non-polar orthorhombic (Pbcn) HfO2 with Y on 6.25% of the cation sites, compensating vacancies on 1.56% of the O sites and uncompensated vacancies on 3.12% of the O sites, stress-free, Hf₃₀Y₂O₆₁ SQS supercell, one configuration by r2SCAN+rVV10 (remark: an electronic state is unsure) -> effective coordination number around Y 4.9, mean bond length at Y sites 2.235 angstrom, effective coordination number around Hf 5.6, mean bond length at Hf sites 2.076 angstrom, effective coordination number around O 2.9, mean bond length at O sites 2.082 angstrom
In-Ga-Zn oxide (amorphous, 1:3:2 metal atomic ratio), O atom (neighbours Ga at 1.87 Å (which has 4 O), Zn at 1.95 Å (4 O), In at 2.15 Å (6 O), In at 2.24 Å (6 O)), defect-free, melt-quenched sample 2, broadened by 1 eV, energy scale aligned to the experimental peak of ZnO by r2SCAN with a full core hole (remark: such values missed their lab check; a learned potential made the glass) -> E_onset (O K-edge, σ = 0.25 Mb) 532.66 eV, O K-edge absorption centroid position in the 528–548 eV window 538.74 eV, photon energy of the 1st of 2 absorption maxima at the oxygen K edge 534.3 eV, photon energy of O K-edge absorption peak 2 of 2 538.2 eV
an isolated pair of neutral P and Cr atoms, lowest electronic state found, spin-unrestricted by scalar-relativistic r2SCAN -> twice the total spin projection (2S_z) at 0.2 Å 1, twice the total spin projection (2S_z) at 0.25 Å 1, twice the total spin projection (2S_z) at 0.3 Å 1, twice the total spin projection (2S_z) at 0.35 Å 1, twice the total spin projection (2S_z) at 0.4 Å 1, twice the total spin projection (2S_z) at 0.45 Å 1
neutral Ge atom interacting with a neutral Ir atom in vacuum, pair energy minus the sum of the isolated-atom energies, lowest state found by scalar-relativistic r2SCAN (remark: not checked against measurements) -> interatomic potential at 0.8 Å 493.9 eV, interatomic potential at 0.9 Å 300.7 eV
silicon (100) surface in the 2×1 reconstruction with one hydrogen atom bonded to each dimer atom, Mo atom (in C10H24MoN3; bonded to 3 N, and to Si of the surface) of the adsorbed product of the step Si-H* + Mo(NtBu)2(NMe2)2 → Si-Mo(NtBu)2(NMe2)* + HNMe2, θ = 0.85 nm⁻² by r2SCAN ΔSCF on r2SCAN+rVV10 geometries (remark: not checked against measurements; the product may have lower forms; less sure for a transition metal in a compound) -> core-level Mo 3d5/2 binding-energy shift (relative to Mo bonded to 4 N in gaseous Mo(NtBu)2(NMe2)2) -0.67 eV, initial-state part of the Mo 3d5/2 shift (relative to Mo bonded to 4 N in gaseous Mo(NtBu)2(NMe2)2) 0.79 eV, final-state (screening) part of the Mo 3d5/2 shift (relative to Mo bonded to 4 N in gaseous Mo(NtBu)2(NMe2)2) -1.46 eV
freestanding Hf₀.₅Zr₀.₅O₂ membrane with (100) faces and 5 cation layers, derived from the polar oIII polymorph (Pca2_1), polar axis along c, alternating Hf and Zr planes, clean surfaces by one-shot HSE06 on r2SCAN+rVV10 orbitals and geometries (remark: this method missed its lab check; the k-mesh can miss a band edge) -> ionisation potential from the bulk valence band maximum at the positively polarised face 8.56 eV, ionisation energy I from bulk Ev at the surface with negative bound charge 8.69 eV
adsorbed CH₃CH(CH₃)CH(CH₃)CH₃ on Ru(10-11) by r2SCAN+rVV10//rev-vdW-DF2 (remark: the same calculation in rev-vdW-DF2 missed its lab check on binding energies) -> harmonic Gibbs free energy of adsorption at 10 Pa and 200 °C 0.18 eV, harmonic Gibbs free energy of adsorption at 10 Pa and 300 °C 0.42 eV, harmonic Gibbs free energy of adsorption at 10 Pa and 400 °C 0.66 eV
Al₀.₆₇Sc₀.₃₃N:Y (8.33 cat%), layered hexagonal structure with the layers fixed flat, on a wurtzite-phase (0001) template at +3% epitaxial strain, single quasirandom Al₂₈Sc₁₆Y₄N₄₈ supercell by HSE06 on r2SCAN+rVV10 geometries (remark: not checked against measurements) -> relative energy with respect to the wurtzite film 75.2 meV per formula unit
supported Ni cluster of 4 atoms on α-SiO₂(101) (cristobalite) with 4.9 single SiOH/nm², lowest-energy geometry found, no chemical reaction with the support by rev-vdW-DF2 (remark: the same calculation in r2SCAN+rVV10 missed its lab check; may include a change of the surface itself; rests on an intact structure that is metastable against reacting with the surface; a cluster changed between flat and heaped in this method; the flat form isn't level) -> energy per atom to break the cluster up completely into isolated adatoms on the surface 1.08 eV, detachment energy of one atom to an isolated adatom 1.74 eV, formation energy per atom with respect to bulk metal 2.29 eV, energy required to break up into separate 2- and 2-atom clusters on the surface 2.37 eV
aqueous Si(OH)₃-OSiH₃ + F⁻ reaction (Si–O cleavage, SiO₂ cluster model), 1 further explicit water, etchant at 1 mol/L, associative path by r2SCAN-D4/SMD//B3LYP-D4 (remark: this method missed its lab check; with so few waters the separated reactants lie too high, so the etchant seems too reactive) -> ΔG‡ at 25 °C (maximum rise in G from the reactants or any prior minimum) 37.0 kJ/mol, log10(k_Eyring/s⁻¹) per bond at 25 °C with 1 mol/L etchant 6.3
scandium-doped tetragonal HfO₂ (space group P42/nmc) with Sc on 6.25% of its cation sites and compensating vacancies on 1.56% of its O sites, film constrained in plane to the (111) net of the polar phase, biaxially strained by +1%, own lowest-energy orientation, alloy modeled by one Hf₃₀Sc₂O₆₃ SQS by GGA-PBEsol (remark: not checked against measurements; the tetragonal cell is distorted, and is tetragonal only on average) -> ε∞ (mean) 5.09
Mg-substituted anatase TiO₂ with 1 Mg on the Ti sublattice and 1 vacancy on the O sublattice per 12 f.u., space group P1, lowest-energy configuration sampled, fully relaxed at zero pressure, a ≤ b in the parent anatase frame, single domain, strain held fixed, 0 K by r2SCAN+rVV10 with PBEsol's Born charges and ε∞ (remark: this method missed its lab check) -> effective dielectric constant along the a axis over a ±1 MV/cm field range 41.8, field-induced polarization along a at 1 MV/cm (stiffer sense) 3.56 μC cm⁻², stored energy density ∫E dP from 0 to 1 MV/cm along a, in the stiffer sense 1.76 J/cm³, P_ind at 1 MV/cm along the more polarizable of +a and −a 3.67 μC cm⁻², capacitive energy density at an a-axis electric field of 1 MV/cm with the softer polarity 1.84 J/cm³
Pca2_1 HfO₂:W with 6.25% W and 3.12% charge-compensating vacancies, both on the cation sublattice, at zero stress, single quasirandom Hf₂₉W₂O₆₄ supercell without domain walls, tensor axes: 1 long axis, 3 along P (P = 0 in fluorite) by r2SCAN+rVV10 -> clamped-ion piezoelectric constant e33 0.58 C m⁻², internal-strain contribution to the piezoelectric constant e33 -2.16 C m⁻², clamped-ion elastic constant C33 449 GPa
In-Ga-Zn oxide (amorphous, 1:3:6 metal atomic ratio), O atom (neighbours Ga at 1.85 Å (which has 3 O), Ga at 1.85 Å (4 O), Zn at 2.05 Å (4 O); 2.96 Å from the defect) at an O vacancy (charge +1; the missing O was bonded to 2 Ga and 2 Zn; nearest metals Ga at 1.8 Å, Zn at 1.9 Å, Ga at 2.4 Å, Zn at 2.4 Å and Ga at 3.5 Å) by HSE06 on r2SCAN geometries (remark: a learned potential made the glass; this form is never the stable one in HSE06) -> s contribution to the local spin moment in the PAW sphere 0.006 electrons, α minus β p-electron population in the atom's PAW sphere 0.056 electrons
the gas-phase dissociation HfCl2(OMe)2 → HfCl2(OMe) + OCH3 by B2GP-PLYP-D3(BJ)//ωB97X-D3(BJ) (remark: not checked against measurements) -> energy required to break the bond at T = 0 K 5.35 eV
Ge:Te (Fd-3m, [Te] = 3.4×10²⁰ cm⁻³, 0.781% of Ge sites), periodically repeated neutral impurity with -43m point symmetry, at the pure host's r2SCAN lattice constants by r²SCAN (remark: not checked against measurements) -> interatomic distance from Te averaged over its first nearest neighbors (1NN) 2.725 angstrom, shift of Te away from its nominal lattice site 0.00 angstrom, ⟨dNN⟩ of the replaced atom in the pure host 2.458 angstrom
clean (0001)-oriented α-Al₂O₃ surface, I atom (in I3Ti; bonded to Ti, and to Al of the surface; one of 3 alike) of reacted TiI4 (split into I3Ti (on Al and O) and I (on Al)), θ = 0.73 nm⁻² by HSE06 ΔSCF on r2SCAN+rVV10 geometries (remark: not checked against measurements; other products may be lower; less sure, as electrons probably drifted into a level that the hole pulls down) -> core-level I 3d5/2 binding-energy shift (relative to I bonded to Ti in gaseous titanium tetraiodide) -0.77 eV
(0001)-oriented β-Si₃N₄ with surface concentrations of 6.0 × 10¹⁴ NH₂/cm² and 6.0 × 10¹⁴ NH/cm², C atom (in C4H14N3Zr; bonded to 3 H and N; one of 4 alike) of the adsorbed product of the step N-Zr(NMe2)3* + NH3 → N-Zr(NH2)(NMe2)2* + HNMe2 (earlier: Zr(NMe2)4 binds at N-H and loses NMe2 as HNMe2), θ = 0.67 nm⁻² by PBEsol ΔSCF on r2SCAN+rVV10 geometries (remark: its lab check passed, but had no case like this; the product may have lower forms) -> carbon 1s ionisation energy referred to the adsorbate-free surface's vacuum level after calibration against a single measured line 289.20 eV
anatase TiO2 with 2 Gd for Ti and 1 O vacancy in 16 formula units, lowest arrangement found, stress-free, space group P1 by r2SCAN+rVV10 (remark: not checked against measurements; the anatase cell is probably only metastable) -> average distance from Gd to its bonded neighbors 2.246 angstrom, shortest Gd–ligand distance 2.120 angstrom, effective number of nearest neighbors around Gd 5.7, max. Gd displacement from ideal site 0.10 angstrom, average distance from Ti to its bonded neighbors 1.928 angstrom, shortest Ti–ligand distance 1.738 angstrom
gaseous SeH(OH) by PBE0-D3(BJ) -> μ 1.47 D, orbital energy of the HOMO -6.90 eV, calculated HOMO-LUMO energy gap 5.49 eV, zero point energy 55.8 kJ/mol, S° at T = 298 K 263 J/(mol K), harmonic wavenumber of the strongest infrared band 3870 1/cm
monoclinic P21/c phase of ZrO₂ with 6.25 cat.% Sc, a compensating O-vacancy site fraction of 1.56% and an uncompensated one of 1.56%, stress-free, Zr₃₀Sc₂O₆₂ SQS supercell, one configuration by r²SCAN (remark: not checked against measurements) -> smallest pseudocubic lattice constant 5.157 angstrom, intermediate pseudocubic lattice parameter 5.214 angstrom, largest pseudocubic lattice parameter 5.323 angstrom
tantalum monophosphide (I4₁md, No. 109), freestanding 1.71 nm thick membrane with (001) surface orientation, made, asymmetric slab of 12 atomic layers, Ta-terminated top surface by PBEsol on rescaled r2SCAN geometries (remark: functionals differ widely on its moments) -> largest local magnetic moment on any atom 0.00 μB
aqueous-phase scission of the silicon–oxygen bond in Si(OH)₃-OSi(OSiH₃)₃ (a molecular model for SiO₂) by HF, 3 added explicit waters, c(etchant) = 1 mol/L, along the associative path by B3LYP-D4/C-PCM (remark: this method missed its lab check) -> ΔG at 25 °C from the lower to the upper of the two points defining the ωB97M-V barrier 62.4 kJ/mol
low-density a-InGaZnO₄ model with ρ = 5.24 g·cm⁻³, Ga atom (bonded to 4 O; 2.78 Å from the defect) at an O vacancy holding one H (charge -1; as H on metal; the missing O was bonded to 2 In and 2 Zn; nearest metals In at 1.7 Å, Zn at 1.8 Å, In at 2.1 Å, Zn at 2.3 Å and Ga at 3.4 Å) by r²SCAN (remark: not checked against measurements; a learned potential made the glass; it may ionize in a larger cell; metals trap two of the electrons, and in HSE06 such forms are almost never as stable as charge +1; without the cell's charged background, about 0.2 eV higher per unit of positive charge; with the core hole its sign may differ) -> initial-state Ga 1s core-level binding energy shift relative to the Ga average in the defect-free film 0.02 eV, Ga 1s binding energy shift in the initial-state approximation, relative to the same atom without the defect 0.11 eV
Si–O bond scission by the HF₂⁻ ion in water for the SiH(OH)₂–OSiH₃ cluster model of hydrogen silsesquioxane (HSQ), 3 added explicit waters, c(etchant) = 1 mol/L, along the associative path by ωB97M-V/C-PCM//B3LYP-D4 (remark: this method missed its lab check; the change with temperature is unreliable) -> log10(k_Eyring/s⁻¹) per bond at 80 °C with 1 mol/L etchant 5.3
Ga(CH₃)₃ + SiCl₄ → Ga(CH₃)₂Cl + SiCl₃CH₃ (gas-phase ligand exchange) by ωB97X-D3(BJ) -> Ga–C bond distance (reacting bond, first reactant) 1.97 angstrom, MBO of the reacting Ga–C bond in reactant 1 1.03, first reactant's Hirshfeld charge on gallium 0.52 e, second reactant's reacting Si–Cl bond length 2.02 angstrom, BO_Mayer(Si–Cl) of the reacting bond in reactant 2 1.25, Hirshfeld (stockholder) charge of silicon in the second reactant 0.34 e
(100) HfF₄ surface, reaction Hf(py)* + pyridine(g) → Hf(py)2* (py = pyridine) at a top Hf atom (originally bonded to 6 F), 1.52 nm² slab cell by RPBE//r2SCAN+rVV10 (remark: not checked against measurements; a state may be metastable) -> reaction energy of ligand uptake 0.11 eV
TiO₂ in the rutile structure with Ga on 2 of the Ti sites and 1 O site left vacant in 8 formula units, lowest-energy configuration found, (001) film under 0% biaxial strain, space group Cm, ideal rutile axes with a ≤ b by LDA (remark: the same calculation in r2SCAN+rVV10 missed its lab check; functionals disagree on whether it's polar; r2SCAN+rVV10 missed a lab check of how strain shifts anatase's soft mode; undoped rutile TiO2 comes out much too soft) -> soft-mode frequency ωs in the a direction 41 1/cm, soft-mode frequency (E ∥ b) 41 1/cm, frequency of the c-polarised soft phonon 143 1/cm, soft-mode fraction of the ionic dielectric tensor component ε_ion,aa 0.41, soft-mode fraction of the ionic dielectric tensor component ε_ion,bb 0.41, Δε_soft/ε_ion along c 0.14
BN (F-43m), interstitial Mg, charge +2 by r²SCAN -> Mg–B distance to the 4 nearest B neighbors 1.82 angstrom, radial force constant kr between Mg and each of its 4 nearest B neighbours 22.6 eV/Å², Mg–N distance to the 6 nearest N neighbors 1.89 angstrom, radial force constant kr between Mg and each of its 6 nearest N neighbours 12.7 eV/Å²
bare W(110), reaction W(CO)6 → W(CO)5* + CO* (dissociative adsorption), 1.13 nm² cell by transition-state theory on r2SCAN+rVV10 (remark: this method missed its lab check on barriers; a barrierless path may exist; a higher saddle may lie on the way; a lower path may exist; the saddle covers only a later part of the step) -> log₁₀ of the first-order rate constant for crossing the barrier from the start of the path, in s⁻¹, at 100 °C 9.6, log₁₀ of the first-order rate constant for crossing the barrier from the start of the path, in s⁻¹, at 200 °C 10.3, log₁₀ of the first-order rate constant for crossing the barrier from the start of the path, in s⁻¹, at 300 °C 10.7, log₁₀ of the first-order rate constant for crossing the barrier from the start of the path, in s⁻¹, at 400 °C 11.0
surface reaction CH(ads) + O(ads) → OH(ads) + C(ads) on Mo(110) by optB88-vdW//rev-vdW-DF2 (remark: the same calculation in rev-vdW-DF2 missed its lab check) -> Ea relative to separately adsorbed reactants 2.10 eV
RhLa₂Si₃ (P6/mmm, No. 191), cell and coordinates from the r²SCAN meta-GGA by HSE -> ballistic conductance per unit area across the (0001) plane 0.263 ×10¹⁵ S/m², ballistic conductance per unit area across the (10-10) plane 0.203 ×10¹⁵ S/m², ballistic conductance per unit area across the (11-20) plane 0.206 ×10¹⁵ S/m², ballistic conductance per unit area across the (10-11) plane 0.258 ×10¹⁵ S/m²